DFT results

compound; space group; system; functional; result; experiment
B₂PN; P4̄m2; -; PBE; min. optical phonon freq. at Γ (imag. as negative) 410.8 cm-1; -
MoHf₃N₂; Imm2; -; MACE-MPA-0 (machine-learned potential); min. optical phonon freq. at Γ (imag. as negative) 88.00 cm-1; -
BaInO2I; Cmcm; -; PBE+D4; min. optical phonon freq. at Γ (imag. as negative) 53.02 cm-1; -
AgTa; P4/nmm; -; rev-vdW-DF2; min. optical phonon freq. at Γ (imag. as negative) 111.4 cm-1; -
trigonal tellurium; P3₁21; -; PET-OMat-S+D3(BJ) (machine-learned potential); min. optical phonon freq. at Γ (imag. as negative) 80.91 cm-1; -
wurtzite mercuric telluride; -; -; revPBE+D3; min. optical phonon freq. at Γ (imag. as negative) 19.52 cm-1; -
BaSbCl; Cc; -; PBEsol; min. optical phonon freq. at Γ (imag. as negative) 30.15 cm-1; -
cinnabar CdTe; P3121; -; PET-MAD-S 1.6 (machine-learned potential); min. optical phonon freq. at Γ (imag. as negative) 26.44 cm-1; -
Au₃Cu; Pm3̄m; -; r2SCAN; min. optical phonon freq. at Γ (imag. as negative) 80.40 cm-1; -
CuPt-ordered AlGaAs₂; -; under an applied pressure of 0.5 GPa; PBE; min. optical phonon freq. at Γ (imag. as negative) 66.64 cm-1; -
In6P4SbAs; Cm; -; r2SCAN; min. optical phonon freq. at Γ (imag. as negative) 47.56 cm-1; -
2H-carborundum; P6₃mc; uniaxially strained by -0.5% along [0001]; PBE; "min. optical phonon freq. at Γ (imag. as negative) 257.0 cm-1; orientationally averaged electronic relative permittivity εr,∞ 7.062"; unstrained SiC (2H, P63mc): electronic permittivity = 6.84 (along c)